{"compound": "Y6RhTe2", "space_group": "P31m", "system": "Cl substituting for Te, 1 in 6", "method": "r²SCAN", "unit-cell edge length c [angstrom]": 3.981}